Compound & Symmetry & Case & Functional & Remark & Result \\
\hline
the gas-phase ligand exchange WH3F3 + SiH4 → WH4F2 + SiH3F & - & - & PW6B95-D3(BJ)//ωB97X-D3(BJ) & not checked against measurements & molar reaction enthalpy Δ$_r$H at T = 298 K -2.9 kJ mol⁻¹ \\
F on O's site in amorphous In-Ga oxide (In:Ga = 3:1) & - & at an O site originally bonded to Ga at 2.01 Å, In at 2.07 Å, In at 2.08 Å, In at 2.28 Å & HISS & a learned potential made the glass; not checked against measurements; one site in one model & Fermi level, counted upwards from the conduction band minimum, at which the ion takes two electrons and parts into a neutral O vacancy and a distant ion (charge +1) 0.38 eV \\
shorted metal-ferroelectric-metal structure of Pca2_1 Hf$_{0.5}$Zr$_{0.5}$O$_2$(001) with Mo(110) as top and bottom electrodes & - & 8 cation planes thick, ordered alloy, bcc Mo strained to fit the film, single domain, polarization counted from cubic fluorite, with Sn in place of all the outermost cations at its top interface, polarized away from the top interface, at the interface that the polarization points toward & r2SCAN+rVV10 & not checked against measurements; an interface reacted; the film reconstructed here & N$_{contacts}$/A for O(film)–Mo(electrode) 11.4 per nm²; d$_{min}$(O_film–Mo_electrode) 2.10 Å; avg. contact length, film O to electrode Mo 2.17 Å; N$_{contacts}$/A for Hf(film)–Mo(electrode) 13.9 per nm²; d$_{min}$(Hf_film–Mo_electrode) 2.80 Å; avg. contact length, film Hf to electrode Mo 3.32 Å \\
alpha-cristobalite SiO$_2$ (101) surface carrying 4.9 × 10¹⁴ single silanols/cm² & - & band of the O-H stretch of OH bonded to Hf and Zr (one mode per cell) at the reacting site after the step Zr-O-H* + Hf(NMe2)4 → Zr-O-Hf(NMe2)3* + HNMe2 (earlier: ZrCl4 binds at O-H and loses Cl as HCl, then H2O replaces the grafted group's Cl with OH, releasing HCl (three times)), 1.6 nm² surface cell & rev-vdW-DF2 & such values missed their lab check in r2SCAN+rVV10; the product may have lower forms & band position (harmonic approximation) 3698 cm-1 \\
beta-silicon nitride & - & complex formed by a Ti-for-Si substitution and a C-for-Si substitution, total magnetic moment 0 μB for q = -2 and 1 μB for q = -3, metastable configuration at q = -3 & HISS + one-dimensional multiphonon theory with HSE06 coupling & the spin is unsure; the repulsion is overstated; such values missed their lab check badly, and real capture can be far faster & direct NMP electron capture cross section, 300 K, charge state -2 3.5e-21 cm² \\
amorphous indium gallium zinc oxide with an atomic ratio of In:Ga:Zn = 2:3:1 & - & O atom (bonded to 2 Ga and 1 Zn; 3.69 Å from the defect) at an O vacancy holding one H (charge -1; as H on metal; the missing O was bonded to 1 In, 2 Ga and 1 Zn; nearest metals Ga at 1.6 Å, Ga at 1.8 Å, Zn at 2.5 Å, In at 2.8 Å and Ga at 3.3 Å) & DFT (r2SCAN) & such values missed their lab check; a learned potential made the glass; metals trap two of the electrons, and in HSE06 such forms are almost never as stable as charge +1; the sign means little, as η is near 1 & NQCC C_Q for ¹⁷O -5.12 MHz; η$_Q$ 0.94 \\
isolated Zn adatom on Al(110) & - & - & DFT-PBEsol & the same calculation in r2SCAN+rVV10 missed its lab check on metal adatoms & atomic adsorption energy with respect to the isolated atom (negative means binding) -1.575 eV \\
Mo_Al substitution at the CSL Σ5 (310)[001] symmetric tilt boundary in θ CuAl$_2$ & - & Al substitutional site, 2.3 Å off the boundary plane, 1 solute/0.91 nm² & DFT (r2SCAN) & not checked against measurements & segregation energy E$_{seg}$ (zero: solute substituting in bulk CuAl$_2$, negative: bound) -0.18 eV \\
amorphous form of Ga$_2$O$_3$ & - & O atom (bonded to 3 Ga; 2.93 Å from the defect) at interstitial H (charge -1; as a hydroxyl; nearest metals Ga at 2.4 Å, Ga at 2.5 Å, Ga at 2.8 Å, Ga at 3.0 Å and Ga at 3.0 Å) & DFT (r2SCAN) & not checked against measurements; a learned potential made the glass; metals trap two of the electrons; includes a lasting rearrangement of the glass; without the cell's charged background, about 0.2 eV higher per unit of positive charge; with the core hole its sign may differ & initial-state ΔBE(O 1s) vs. the O mean in the defect-free film 0.01 eV; O 1s binding energy shift in the initial-state approximation, relative to the same atom without the defect 0.07 eV \\
cubic ruthenium aluminide & Pm$\bar{3}$m & Ir-for-Ru substitution & RPBE on r2SCAN geometries & not checked against measurements & heat of solution of iridium (references: bulk Ir and bulk Ru) -0.82 eV \\
decomposition of adsorbed CHCHCCHCHCHCC to adsorbed CHCCHCHCHCC and adsorbed CH on the Rh(100) surface & - & - & optB88-vdW//rev-vdW-DF2 & the same calculation in rev-vdW-DF2 missed its lab check & activation barrier relative to the adsorbed reactant 1.30 eV \\
MIM capacitor of t-phase (P42/nmc) HfO$_2$ (100) with its N-terminated TiN(111) top and bottom electrodes shorted & - & 8 cation planes thick, clamped to the polar phase's lattice, pseudocubic indices, fourfold axis in the plane along the polar phase's long axis, rock-salt TiN strained to fit the film, abrupt single-domain model, at the narrower of its two interfaces & r2SCAN+rVV10 & not checked against measurements; an electrode reconstructed; the film reconstructed here & d(outermost film cations–first electrode plane) 3.20 Å; buckling of the first electrode layer 0.30 Å; area-normalized Bader charge of the adjacent half-electrode -0.04 e/nm²; mean Bader charge on the outermost oxygen atoms of the film -1.28 e; maximum height of the film's O atoms above its outermost cation plane 0.81 Å \\
cubic carbon & Fd$\bar{3}$m & complex formed by a substitutional S atom and a substitutional Mg atom, charge 0, atom: Mg with 9 C at 1.80 to 2.29 Å and 1 S at 2.15 Å, part of the defect & r2SCAN ΔSCF & such values missed their lab check, which had only other elements; one k-point can split like atoms by about 0.3 eV; the frozen core may make Mg's shifts 10 to 20% too large & Mg 2p core-level binding energy shift relative to substitutional Mg on the C site in charge state -2 3.60 eV; initial-state component of the Mg 2p XPS chemical shift, referenced to magnesium substituting for carbon in the -2 charge state 3.49 eV; final-state screening term in ΔE$_B$(Mg 2p) relative to Mg_C(q = -2) 0.11 eV \\
aqueous reaction HfF$_3$-OSi(OH)$_3$ + H$_3$PO$_4$ (Hf–O cleavage, Hf silicate cluster model) & - & extra explicit waters: 3, etchant: 1 M, path: new group binds to the metal first & ωB97M-V/SMD//B3LYP-D4 & this method missed its lab check; includes the metal's uptake of water; the metal may hold too few waters; forms with a further bridge, which can be much lower, were left out & electronic energy of the first transition state (Hf-O bond formation) relative to the separated reactants -122.7 kJ mol⁻¹ \\
amorphous In-Ga-Zn oxide (In:Ga:Zn = 2:1:3) & - & Zn atom (bonded to 4 O; 3.66 Å from the defect) at an O vacancy with two H 3.6 and 3.9 Å away (charge +2; as one H on metal and a hydroxyl; the missing O was bonded to 1 In and 3 Zn; the metals nearest to the vacant site are Zn at 1.7 Å, Zn at 2.2 Å, Zn at 2.2 Å, In at 2.5 Å and Zn at 3.0 Å) & LAK on r2SCAN geometries & such values missed their lab check; a learned potential made the glass & ⁶⁷Zn C_Q 29.9 MHz \\
gaseous GeMe2Et & - & name: ethyldimethylgermanium & binary-encounter-Bethe (BEB) theory on G0W0 levels//ωB97X-D3(BJ) & not checked against measurements & electron-impact ionization rate constant (Maxwellian EEDF, T$_e$ = 2 eV) 7.4e-16 m³/s; electron-impact ionization rate constant (Maxwellian EEDF, T$_e$ = 3 eV) 4.7e-15 m³/s; electron-impact ionization rate constant (Maxwellian EEDF, T$_e$ = 5 eV) 2.7e-14 m³/s; electron-impact ionization rate constant (Maxwellian EEDF, T$_e$ = 10 eV) 1.3e-13 m³/s \\
hexagonal aluminum nitride & P6$_3$mc & Li interstitial at an a-type TED, Burgers vector 1/3⟨11-20⟩, line along [0001], glide plane (1-100), core structure: 4 ring, one defect per 10.0 Å of line & DFT (r2SCAN) & - & d$_{NN}$(Li) at the dislocation core, q = +1 1.85 Å; Loewdin partial charge of the lithium atom at the dislocation core, for overall defect charge +1 0.80 e; distance of the lowest-energy site from the dislocation core centre, charge state +1 1.5 Å; excess Voronoi volume of its most stable site in the clean dislocation core, for charge state +1 8.7 % \\
hydroxylated m-HfO$_2$($\bar{1}$11) surface (OH coverage: 2.3 nm⁻² terminal, 2.3 nm⁻² bridging) & - & band of the O-H stretch of hydrogen-bonded OH bonded to two Hf (one mode per cell) at the reacting site before the step O-H* + AlEt3 → O-AlEt2* + C2H6, 1.3 nm² surface cell & rev-vdW-DF2 & such values missed their lab check in r2SCAN+rVV10 & band position (harmonic approximation) 2949 cm-1 \\
amorphous In-Ga mixed oxide with a molar In-to-Ga ratio of 1:5 & - & Ga atom (bonded to 6 O; to 5 O without the defect; 2.62 Å from the defect) at an O vacancy holding two H (charge +2; as one H on metal and a hydroxyl; the missing O was bonded to 1 In and 2 Ga; nearest metals Ga at 1.8 Å, Ga at 1.9 Å, In at 2.5 Å, Ga at 3.2 Å and Ga at 3.6 Å) & LAK on r2SCAN geometries & such values missed their lab check; a learned potential made the glass & ⁷¹Ga C_Q 14.5 MHz \\
Mo at the Σ5 symmetric tilt grain boundary with [001] tilt axis and (310) GB plane in bcc W & - & replacing the least crowded tungsten atom, one solute atom for every 0.79 nm² & DFT (r2SCAN) & this method missed its lab check & energy change on moving the solute from a substitutional site in bulk W to the segregation site -0.10 eV \\
cubic Zn$_4$SeS$_3$ & P$\bar{4}$3m & H-for-Se substitution, alloy with ordered site occupancies & DD-RSH-CAM & this method missed its lab check & maximum stable charge state, q$_{max}$ 1 e; lowest stable charge state q -1 e \\
Sn-on-Zn substitutional defect near the amorphous Al$_2$O$_3$/amorphous InGaZn$_4$O$_7$ heterointerface & - & layer: amorphous InGaZn$_4$O$_7$, distance from interface 2: 7.0 Å, bonded atoms: 4 O & HISS & one site in one model; shallow levels aren't counted & stable charge state q for any E$_F$ in the a-InGaZn$_4$O$_7$ gap 2 e \\
the reaction MoO2Br2* → MoOBr2* + O* on Mo(110) precovered with 10.7 CO per nm² & - & 1.12 nm² cell & harmonic transition-state theory on rev-vdW-DF2 & this method missed its lab check on clean surfaces' barriers; the saddle has no imaginary mode on a rigid slab; any barrier to entering the layer is left out; may be too fast, as any rise to the separated fragments isn't counted; further bonds break past the saddle & log₁₀ of the reaction probability per gas-surface collision at 300 °C, without blocking by the layer -0.2 \\
rutile germania & P4$_2$/mnm & complex formed by a vacancy on the O sublattice and a Ga-for-Ge substitution, defect charge of -1 & DFT (r2SCAN) & the vacancy's electrons may be shared out unevenly & O Bader charge (mean of 4 atoms, 2.1 Å from defect centre) -1.30 e; Ge Bader charge (mean of 2 atoms, 2.5 Å from defect centre) 1.97 e; O Bader charge (one atom, 2.9 Å from the defect center) -1.30 e; Ge Bader charge (mean of 2 atoms, 3.0 Å from defect centre) 2.58 e; O Bader charge (one atom, 3.0 Å from the defect center) -1.28 e; O Bader charge (mean of 4 atoms, 3.3 Å from defect centre) -1.29 e \\